Crystal	Space group	System	Functional	Remark	Result
MnCo2Zn	P4/mmm, #123	-	r2SCAN	-	Mn-site V_zz -0.16 ×10²¹ V/m²; Mn-site field-gradient asymmetry parameter 0.00; magnitude of the Mn quadrupole coupling constant 1.25 MHz; highest Mn NQR frequency 0.376 MHz; Co-site V_zz 2.57 ×10²¹ V/m²; Co-site field-gradient asymmetry parameter 0.00
ErCo2Ge2	I4/mmm, #139	-	r2SCAN	-	bulk modulus 128 GPa
Nb2Zn3Ga3	Pmmm	-	r2SCAN	-	Ga 4p orbital occupancy per atom 2.5; DOS-weighted average of E − E_F over occupied Ga 4p states -4.46 eV
V2O3(SeO4)2	C2/c, #15	-	r2SCAN shifted to the HSE06 gap	-	energy at which direct absorption first reaches 1 per micrometre 3.88 eV; calculated energy difference ΔE (absorption onset minus band gap) 0.14 eV; energy at which direct absorption first reaches 10 per micrometre 4.09 eV; α_dir(589 nm) 0.00 per μm; ideal PCE at 0.5 μm absorber thickness (direct transitions only) 0.2 %
Y6NiRu5	Immm, #71	-	r2SCAN	-	Y–Ru nearest-neighbor distance 2.91 Å; Y–Ni nearest-neighbor distance 2.94 Å
CaAl6	P4/nbm, #125	-	r2SCAN	-	shortest Al–Al bond length 2.60 Å; Ca–Al nearest-neighbor distance 3.21 Å
Sr8Al7	P2_13, #198	-	r2SCAN	-	logarithmic volume derivative of the magnetic moment -0.14; bulk modulus B 29.3 GPa
Cs3Y2Br9	R-3c, #167	-	r2SCAN+rVV10	-	Bader volume averaged over Cs sites 39.1 Å3; Bader volume averaged over Y sites 14.7 Å3; Bader volume averaged over Br sites 39.8 Å3
NiFe2(PO4)3	R-3c, #167	-	r2SCAN+U	-	P–O nearest-neighbor distance 1.52 Å; Fe–O nearest-neighbor distance 1.91 Å; Ni–O nearest-neighbor distance 2.11 Å
DyRh2Si2	I4/mmm	-	r2SCAN	-	interband imaginary permittivity ε″ at 3 eV 9.5; interband imaginary permittivity ε″ at 5 eV 7.0
CaTiSb2	R-3m, #166	-	r2SCAN+rVV10	metallic, and in good metals electrons carry most of the heat	K/μ 1.90; longitudinal speed of sound 4.44 km s⁻¹; sound velocity v_T (shear mode) 2.47 km s⁻¹; average sound speed v_avg 2.75 km s⁻¹; Debye temp. 277 K; glass limit of κ_lat 0.60 W/m·K
ScRh3Sn2	P-3m1	-	r2SCAN	-	Sc-3d N(E_F) per eV per Sc atom 0.34; Rh-4d N(E_F) per eV per Rh atom 0.77; Sn-5s N(E_F) per eV per Sn atom 0.056; Sn-5p N(E_F) per eV per Sn atom 0.32
Rb4Cd3F10	I4/mmm, #139	-	r2SCAN	-	Cd–F nearest-neighbor distance 2.20 Å; Rb–F nearest-neighbor distance 2.73 Å
Y6Fe2Zn	Immm	-	r2SCAN	-	magnetization M 0.00 Bohr magnetons per atom
La3MnN5	I4/mcm, #140	-	r2SCAN	-	N 2p orbital occupancy per atom 3.9; DOS-weighted average of E − E_F over occupied N 2p states -3.08 eV
CsNaMoBr6	P312, #149	-	r2SCAN+U+rVV10 shifted to the HSE06 gap	-	calculated energy difference ΔE (absorption onset minus band gap) 0.22 eV; energy at which direct absorption first reaches 10 per micrometre 2.36 eV; α_dir(589 nm) 3.2 per μm; ideal PCE at 0.5 μm absorber thickness (direct transitions only) 24.1 %
gamma2-CoZn13	-	-	r2SCAN	-	Co 3d orbital occupancy per atom 8.3; DOS-weighted average of E − E_F over occupied Co 3d states -1.70 eV; Zn 3d orbital occupancy per atom 10; DOS-weighted average of E − E_F over occupied Zn 3d states -8.03 eV
BaAu11Sn	C2/m, #12	-	r2SCAN	-	density of states at the Fermi level with spin-orbit coupling 0.26 per eV per atom
Ca2Fe(BO3)2	C2/m, #12	-	r2SCAN+U shifted to the HSE06 gap	-	zero-frequency electronic refractive index 1.80; high-frequency dielectric constant 3.24; real part of the complex refractive index at 589 nm 1.82; long-wavelength birefringence 0.064; 589 nm birefringence 0.068; Abbe number (ν_d) 47
HgCdCl2	R-3m, #166	-	r2SCAN+rVV10	-	Cd–Cl nearest-neighbor distance 2.62 Å; Hg–Cl nearest-neighbor distance 3.57 Å
La21Mn8Sn7C12	Fm-3m	-	r2SCAN	-	maximum spin moment within an atomic sphere 2.17 Bohr magnetons; E(best non-AM order) − E(best AM order) -34 meV per magnetic atom
MgTi3Ir4	R-3m, #166	-	r2SCAN	-	interband imaginary permittivity ε″ at 0.5 eV 52; interband imaginary permittivity ε″ at 0.75 eV 29; interband imaginary permittivity ε″ at 1 eV 24; interband imaginary permittivity ε″ at 1.25 eV 21; interband imaginary permittivity ε″ at 1.5 eV 28; interband imaginary permittivity ε″ at 2 eV 20
Ba2SbO2SI	P2_1/m, #11	121Sb Mössbauer resonance	r2SCAN+rVV10	-	Sb isomer shift δ (vs. InSb) -0.98 mm/s; quadrupole coupling eQV_zz at the Sb site 14.31 mm/s; Sb-site V_zz -32.6 ×10²¹ V/m²; Sb-site field-gradient asymmetry parameter 0.06
Pd4Zn8In	Pmm2, #25	-	r2SCAN	-	In 5p orbital occupancy per atom 2.5; DOS-weighted average of E − E_F over occupied In 5p states -3.42 eV
Pu4PI5	C2/m, #12	-	r2SCAN+rVV10	-	magnitude of the spin contribution to the plutonium magnetic moment in the presence of SOC 5.00 Bohr magnetons; total spin magnetization with SOC 23.32 μB per formula unit
PtAsO4	I4_1md, #109	-	r2SCAN	-	Bader volume averaged over Pt sites 13.0 Å3; Bader volume averaged over As sites 7.8 Å3; Bader volume averaged over O sites 11.0 Å3
GaPSe2S2	C2, #5	-	r2SCAN + SOC	-	spin-orbit-induced spin splitting in the valence band 3 meV; k-linear spin-splitting coefficient of the valence band 0.12 eV Å; conduction-band spin splitting Δ_c 0.00 meV; k-linear conduction-band spin-splitting coefficient 0.07 eV Å
Ag2HgGeTe2Se2	C2, #5	-	r2SCAN+rVV10	-	Ge 4p orbital occupancy per atom 2.3; Te 5s orbital occupancy per atom 1.8; centre of gravity of the occupied Te 5s states with respect to the top of the valence band -11.38 eV; Te 5p orbital occupancy per atom 4.5; centre of gravity of the occupied Te 5p states with respect to the top of the valence band -2.72 eV; Se 4p orbital occupancy per atom 4.7
Ba2Pd6GeTe	C2/m, #12	-	r2SCAN	-	⟨q_Bader⟩(Ba) 1.35 e; ⟨q_Bader⟩(Pd) -0.44 e; ⟨q_Bader⟩(Ge) 0.21 e; ⟨q_Bader⟩(Te) -0.29 e
BaMgFeF7	P2_1/c, #14	-	HSE06	-	calculated electronic band gap 5.31 eV
Rb2ScSi4O10F	I4/m, #87	-	r2SCAN	-	⟨q_Bader⟩(Rb) 0.88 e; ⟨q_Bader⟩(Sc) 2.23 e; ⟨q_Bader⟩(Si) 3.34 e; ⟨q_Bader⟩(O) -1.66 e; ⟨q_Bader⟩(F) -0.80 e
Zr2Pd2AlSb	I-42d, #122	-	HSE06	-	calculated electronic band gap 0.81 eV